Simulation summary

| formula | symmetry | system | functional | phonon frequency at which cumulative κ_lat reaches 50% of the total [cm^-1] | phonon frequency at which cumulative κ_lat reaches 90% of the total [cm^-1] |
|---|---|---|---|---|---|
| half-Heusler BiPdHo | - | 600 K | DFT (r2SCAN) | 51 | 105 |
| SnMn₂ZnO₆ | R3, #146 | 600 K | r2SCAN+U | 64 | 159 |
| Li2CoSnS4 | Pc | at 300 K | DFT (r2SCAN) | 42 | 101 |
| CoGeRuO₆ | P3̄1c, #163 | 600 K | r2SCAN+U | 79 | 204 |
| AuCaAs | P6₃/mmc, #194 | 300 K | DFT (r2SCAN) | 38 | 129 |
| ZnPtTeO6 | P42nm | at 300 K | DFT (r2SCAN) | 82 | 176 |
| Pd₃NiS₄ | P4₂/m, #84 | 300 K | DFT (r2SCAN) | 57 | 110 |
| 6H-ZnS | - | 300 K | DFT (r2SCAN) | 48 | 99 |
| RuNiHf₂Sb₂ | I4̄2d, #122 | 300 K | DFT (r2SCAN) | 61 | 143 |
| PdMgLa₂O₆ | P2₁/c, #14 | 300 K | DFT (r2SCAN) | 53 | 138 |
| Cu₃Mo₂O₁₀H₂ | P1̄, #2 | 300 K | DFT (r2SCAN) | 52 | 192 |
| AlSb | P4₂/mnm, #136 | 600 K | r2SCAN+rVV10 | 50 | 97 |
| Ga₄MgO₇ | C2/c, #15 | 300 K | DFT (r2SCAN) | 68 | 217 |
| BaV2O2F8 | P-1 | at 300 K | r2SCAN+rVV10 | 50 | 291 |
| BiCaO₃ | R3, #146 | 600 K | DFT (r2SCAN) | 43 | 162 |
| BaMn2As2 | I4/mmm | at 300 K | DFT (r2SCAN) | 57 | 163 |
| sodalite-type Ga₃Na₄Ge₃O₁₂Cl | - | 600 K | DFT (r2SCAN) | 39 | 96 |
| NbGaMnO₆ | P4₂nm, #102 | 300 K | r2SCAN+U | 90 | 239 |
| VCaP₂O₇ | P1̄, #2 | 300 K | r2SCAN+U | 74 | 244 |
| SnCrAgS₄ | Imma, #74 | 300 K | DFT (r2SCAN) | 38 | 130 |
| Bi₂NdO₄I | P4/mmm, #123 | 300 K | DFT (r2SCAN) | 61 | 233 |
| NiTi₃V₂P₆O₂₄ | R3, #146 | 600 K | r2SCAN+U | 57 | 180 |
| TaTiO₄ | I4₁md, #109 | 300 K | r2SCAN+U | 68 | 217 |
| SrCaPb | Pnma | at 600 K | DFT (r2SCAN) | 33 | 64 |